First-principles data

Calculations on LaPd (P63/mmc) with DFT (r2SCAN) yield a calculated VBM–CBM gap of 0.00 eV.
Calculations on FePd2Co2Pt4 (#8) with DFT-PBEsol yield a volume per atom of 13.7 Å3/atom.
With DFT-PBEsol, we obtain for CuAg3V4O12 (#71) ((001) in-plane biaxial strain of -1.5%) a lattice parameter a of 7.228 angstrom, a b-axis lattice constant of 7.229 angstrom, a c-axis lattice parameter of 7.504 angstrom, a ρ of 6.631 g cm⁻³, a mean nearest-neighbour distance of 1.952 angstrom and a distance from copper to the closest atom in its first coordination shell of 1.975 angstrom.
Calculations on Na2PtS2 (#71) (+1.6% strain along [010], no Poisson relaxation) with optPBE-vdW (remark: doubtful) yield a CBM effective mass of 0.43 m_e.
Calculations on Ba2MgMnO6 (#225) with DFT (r2SCAN) yield a volume per atom of 12.6 Å3/atom.
With PET-OMat-S (machine-learned potential), we obtain for CaZrSiGeO7 (#1) a volume per atom of 13.3 Å3/atom.
With SevenNet-l3i5 (machine-learned potential), we obtain for Au5Si (#12) (remark: without LO-TO splitting) a highest phonon wavenumber at q = 0 (without LO–TO splitting) of 289 cm⁻¹.
Calculations on Sc4Ag2ZnAl (#166) with hybrid DFT (HSE06) yield a K0 of 82 GPa.
Calculations on Ga5Al3N6As2 (#8) with DFT-PBEsol yield a density of states within about 0.4 eV of the Fermi energy of 0.084 states/eV per atom.
Calculations on ScCu7O12 (Im-3) with DFT-PBEsol yield a volume per atom of 9.3 Å3/atom.
With MACE-MPA-0 (machine-learned potential), we obtain for CuHf (Pm-3m) a shear modulus (VRH average) of 46.02 GPa, an isotropic Young's modulus in the Voigt–Reuss–Hill (VRH) scheme of 122.5 GPa, a c11 of 153.9 GPa, a c12 of 104.0 GPa, a c44 of 69.30 GPa and a ν (Hill average) of 0.331.
With hybrid DFT (HSE06), we obtain for Ba5Bi2OSe (#123) a c33 of 64.44 GPa, a c44 of 17.75 GPa, a ν (Hill average) of 0.249, a longitudinal sound speed in the polycrystalline material of 3.264 km s⁻¹, a S-wave velocity of the polycrystalline material of 1.887 km s⁻¹ and a θD from elastic constants of 185.6 K.